Calculated properties

[HSE06 on r2SCAN geometries] zinc monoxide (ZnO) (P6₃mc, no. 186), hexagonal wurtzite, compressive loading parallel to [0001], cell otherwise free to deform (remark: not checked against measurements): compressive σ_ideal (est. at r2SCAN ε_peak) = 8.27 GPa